DFT results

Calculations on interstitial H near the interface of HfO2 on GaN(0001) (4.6 Å into the amorphous HfO2 from interface 2, the N face, (000-1), of GaN against HfO2, bonded to 1 O at charge +1, bonded to 3 Hf at charge -1) with DFT (r2SCAN) (remark: one site in one model; one charge is only metastable; the H stays a proton, with its electrons on the stack's own atoms; not converged with the cell's size; the same calculation in HSE06 missed its lab check) yield a transition level above valence band of GaN (+1/0) of 3.14 eV.
Calculations on Mg on Ga's site near the interface of Al2O3 on GaN(0001) (0.6 Å into the GaN from interface 1, the Ga face, (0001), of GaN against Al2O3) with HISS (remark: one site in one model; the same calculation in HSE06 missed its lab check) yield a transition level above valence band of GaN (0/-1) of 0.36 eV.
Calculations on a Ga vacancy near the Al2SiO5/GaN(0001) interface (0.8 Å into GaN from interface 1, Ga-polarity (0001) face of GaN touching Al2SiO5, 3 bonds to N and 1 to O) with DFT (r2SCAN) (remark: one site in one model; the defect moves or rebonds away from this site; includes a wider rearrangement of the stack; not converged with the cell's size; the same calculation in HSE06 missed its lab check) yield a transition level above valence band of GaN (+3/+1) of 0.82 eV.
With DFT (r2SCAN), we obtain for interstitial O near the interface of SiO2 on the polar faces of GaN (0.1 Å into the GaN from interface 1, the Ga face, (0001), of GaN against SiO2, bonded to 2 Si at charge 0, bonded to 2 Ga at charge -2) (remark: one site in one model; the defect moves or rebonds away from this site; the same calculation in HSE06 missed its lab check) a transition level above valence band of GaN (0/-1) of 1.28 eV.
With TASK, we obtain for Fe on Ga's site with added H near the interface of Si3N4 on the polar faces of GaN (3.2 Å deep in GaN, interface 1, Ga-face (0001) GaN/Si3N4) (remark: one site in one model; its depth differs with its charge; not checked against measurements) a transition level above valence band of GaN (+1/0) of 1.45 eV.
With hybrid DFT (HSE06), we obtain for a Ga vacancy near the interface of pseudomorphic Al0.25Ga0.75N on GaN(0001) (6.2 Å into the GaN from interface 1, the Ga face, (0001), of GaN against Al0.25Ga0.75N, at a site bonded to 4 N) (remark: one site in one model; this method missed its lab check) a transition level above valence band of GaN (0/-1) of 1.39 eV, a transition level below conduction band of GaN (0/-1) of 1.82 eV, a transition level above valence band of Al0.25Ga0.75N (0/-1) of 1.66 eV, a transition level below conduction band of Al0.25Ga0.75N (0/-1) of 2.05 eV, a transition level above valence band of GaN (-1/-2) of 1.82 eV and a transition level below conduction band of GaN (-1/-2) of 1.40 eV.
With TASK, we obtain for an Al vacancy near the interface of pseudomorphic Al0.5Ga0.5N on GaN(0001) (4.1 Å into the Al0.5Ga0.5N from interface 1, the Ga face, (0001), of GaN against Al0.5Ga0.5N, at a site bonded to 4 N) (remark: one site in one model; a metastable level in HSE06; the defect moves or rebonds away from this site; not converged with the cell's size; the same calculation in HSE06 missed its lab check) a transition level above valence band of GaN (+3/+2) of 0.58 eV.